* Rb<sub>2</sub>Na<sub>2</sub>TeSe [P4mm, #99]: r2SCAN+rVV10 theoretical lowest direct energy gap with spin–orbit effects 2.27 eV
* Ca7H12At2 [P-6]: r2SCAN shifted to the HSE06 gap with spin–orbit coupling index of refraction at 589 nm for light polarized perpendicular to the c-axis 2.26, n (E ∥ c, λ = 589 nm) 2.21
* CdGa<sub>2</sub>TeSe<sub>3</sub> [P1, #1]: r2SCAN+rVV10 electron effective mass in a direction tilted 20 degrees from the a axis 0.15 m₀, electron effective mass at 19° from the b axis 0.16 m₀, effective electron mass at 12° to the ab-plane normal 0.24 m₀
* K3Zn(NO3)Cl4 [Pnma]: r2SCAN electron effective mass for density of states calculations 8.6 m₀, effective density of states in the conduction band at 300 K 6.4e+20 cm⁻³, energy difference between the first and second conduction bands 0.00 eV, hole effective mass m<sub>p</sub>* 7.0 m₀, effective hole mass for density of states calculations 11 m₀, hole effective density of states (Nv) at 300 K 8.7e+20 cm⁻³